Computed values

HSE gives AlAg<sub>4</sub>Te<sub>2</sub>I<sub>3</sub> [I-4m2] a calculated band gap of 1.7 eV.

r2SCAN+rVV10 predicts that Sr<sub>2</sub>NaSbTe [P4/nmm] has a calculated band gap of 1.0 eV.

r²SCAN gives Be<sub>2</sub>Y [Fd-3m] a calculated band gap of 0.0 eV.

r2SCANh gives Zr<sub>22</sub>UCaO<sub>24</sub>N<sub>16</sub> [P1] a calculated band gap of 2.9 eV.

HSE gives Mo<sub>2</sub>HgSrO<sub>8</sub> [I-4] a calculated band gap of 3.2 eV.

HSE predicts that CuBi<sub>6</sub>Ag<sub>5</sub>Cs<sub>12</sub>Br<sub>36</sub> [C2/m] has a calculated band gap of 2.3 eV.

r2SCAN+rVV10 gives MoSn<sub>5</sub>HfCd<sub>6</sub>Ag<sub>11</sub>Te<sub>12</sub>Se<sub>12</sub> [P1] a calculated band gap of 0.1 eV.

r2SCANh gives NiHfW3O12 [R-3] a calculated band gap of 4.6 eV.

r²SCAN predicts that Y2Te2O7 [P2/c] has a calculated band gap of 2.2 eV.

HSE predicts that HgXe<sub>35</sub> [P-6m2] has a calculated band gap of 6.0 eV.

r2SCAN+rVV10 gives Mo<sub>4</sub>Ga<sub>3</sub>Te<sub>11</sub> [P321] a calculated band gap of 1.0 eV.

DD-RSH-CAM with spin-orbit coupling gives β-Ga2Se3 [Cc] a calculated band gap of 2.5 eV. Measurements on it find a band gap of 1.96 eV (β, 300 K, indirect, electroabsorption).

HSE gives BiSbSeS<sub>2</sub> [Pnma] a calculated band gap of 1.4 eV.

HSE predicts that silicon mononitride [P-3m1] has a calculated band gap of 2.8 eV.

r²SCAN gives AlZn<sub>2</sub>Pt<sub>5</sub>Si<sub>7</sub> [R3m] a calculated band gap of 0.0 eV.

HSE gives Na2Mg7 [P-3m1] a calculated band gap of 0.0 eV.

HSE predicts that In14AlSb3As12 [P1] has a calculated band gap of 0.4 eV.

an optimally tuned hybrid gives Tb2Ge2O7 [C2/m] (remark: 4f levels left out) a calculated band gap of 7.1 eV.

HSE gives WAsS [R-3m] a calculated band gap of 0.7 eV.

HSE gives TiMn<sub>2</sub>Ca<sub>2</sub>Sr<sub>4</sub>Ge<sub>3</sub>O<sub>18</sub> [P-3] a calculated band gap of 3.0 eV.

r²SCAN gives Sr4Ru3O10 [Cmce] a calculated band gap of 0.0 eV.

r2SCAN+rVV10 gives Sb<sub>3</sub>O<sub>4</sub>F<sub>7</sub> [P2<sub>1</sub>/m] a calculated band gap of 2.1 eV.

r2SCAN+rVV10 predicts that Ti<sub>2</sub>GaNaO<sub>6</sub> [Cmcm] has a calculated band gap of 3.5 eV.

GW (G0W0 from r2SCAN) gives Be6BPO4N4 [Pmn21] (start: r²SCAN) a calculated band gap of 7.4 eV.

r²SCAN gives potassium metaantimonate [Pm-3m] a calculated band gap of 0.0 eV.

DD-RSH-CAM with spin-orbit coupling gives Be<sub>2</sub>Cu<sub>3</sub>B<sub>3</sub>Te<sub>8</sub> [P-4] a calculated band gap of 1.6 eV.

r2SCAN+U+rVV10 predicts that V<sub>7</sub>RuAu<sub>8</sub>O<sub>32</sub> [Cmm2] has a calculated band gap of 1.0 eV.

HSE06+D3 gives Rb<sub>5</sub>AsSe<sub>4</sub> [P2<sub>1</sub>] a calculated band gap of 2.5 eV.

r²SCAN predicts that InSr<sub>5</sub> [Cmcm] has a calculated band gap of 0.0 eV.

HSE gives AlBiO<sub>3</sub> [R-3] a calculated band gap of 4.1 eV.

DD-r2SCANH with spin-orbit coupling gives HfCu<sub>2</sub>Rb<sub>2</sub>Te<sub>4</sub> [P4<sub>2</sub>/mcm] a calculated band gap of 2.5 eV.

HSE gives B4Se3S3 [P-62c] a calculated band gap of 2.7 eV.